Simulation summary

clean Si(001)-2×1, reaction SiH3CH3(g) → SiH2CH3* + H* (dissociative adsorption) at neighbouring atoms of two dimers in one row (bare Ge and bare Ge), 2.36 nm² cell
functional: r2SCAN+rVV10
remark: a state with two lone dangling bonds may have a lower, spin-polarized form
Si–Ge distance for the bond formed in the reaction, in the product: 2.37 angstrom
H–Ge distance for the bond formed in the reaction, in the product: 1.53 angstrom

H/Ge(111), reaction Si3H8(g) + H* → SiH3* + Si2H6(g) (exchange with a surface group; the two bonds swap partners) at a surface Ge atom, lateral cell area of 1.25 nm²
functional: r2SCAN+rVV10
Si–Ge distance for the bond formed in the reaction, in the product: 2.39 angstrom